Task: estimate the r²SCAN+rVV10//rev-vdW-DF2 result for SiN adsorbed on Ir(211) (remark: the same calculation in rev-vdW-DF2 missed its lab check).
Answer: formation energy E_f with respect to gaseous NH₃, SiH₄ and H₂ -1.83 eV

Task: estimate the ωB97M-V//ωB97X-D3(BJ) result for the gas-phase dissociation GeCpMe3⁻ (in loosely held pieces) → GeCpMe2⁻ (rearranged) + CH3 (remark: not checked against measurements; the ion is at best metastable).
Answer: dissociation energy at 0 K 1.11 eV

Q: What does HSE06 on r²SCAN geometries give for the monoclinic β polymorph of Ga₂O₃ (C2/m) with Ga-site Mo doping (site fraction 4.17%, dopant density 1.6×10²¹/cm³) (periodic array of neutral dopants, site beside 6 O, at the undoped r2SCAN lattice, no spin-orbit coupling) (remark: not checked against measurements)?
A: The calculated host Eg without dopants is 4.149 eV.

Q: What does PBEsol on r²SCAN+rVV10 geometries give for a free-standing (001) film of 4 cation layers cut from polar orthorhombic (Pca21) Hf0.5Zr0.5O2 (polar axis c, Hf and Zr in alternate planes, in-plane lattice relaxed, with areas as cut, bare, faces named by its polarization as cut) (remark: not checked against measurements)?
A: The relative energy of the parent bulk polymorph, referenced to bulk monoclinic P21/c is 55.8 meV per cation.

Task: estimate the ωB97M-V/SMD//B3LYP-D4 result for the third transition state in the aqueous cleavage of the Ge-Ge bond of Ge(SiH3)2(OH)-GeH3 (a cluster model of SiGe) by OH⁻ (3 further explicit waters, etchant at 1 mol/L, associative path; at this point: H transfer).
Answer: IAO partial charge of the central Ge 0.83 e and IAO atomic charge on the departing Ge atom -0.05 e

Q: What does r²SCAN+rVV10 give for the reaction Hf-O + HF → Hf-F + H-O of one molecule with one Hf-O bond in amorphous HfO₂ network (at one 2.25 Å bond picked as typical, with the attacked Hf bonded to 7 O, and the leaving O to 4 Hf at angles of 94°, 102° and 125° to the bond, before the molecule comes) (remark: a learned potential made the glass)?
A: The attacked-Hf Bader charge is 2.64 e and the AIM charge on the departing oxygen atom is -1.36 e.

Task: estimate the rev-vdW-DF2 result for SiH₂CH₃ on the (110) surface of tungsten (remark: this method missed its lab check).
Answer: formation energy E_f with respect to gaseous CH₄, SiH₄ and H₂ -2.22 eV

Q: What does rev-vdW-DF2//r²SCAN+rVV10 give for the reaction O-H* + Ru(dmpd)2 → O-Ru(dmpd)* + Hdmpd (Ru(dmpd)2 = bis(2,4-dimethylpentadienyl)ruthenium) on amorphous Ta₂O₅ with 4.7 OH/nm² (1.27 nm² cell) (remark: not checked against measurements; one patch of a glass that a learned potential made; the slab has a lower form)?
A: The ΔE, separated reactants → separated products is 0.24 eV.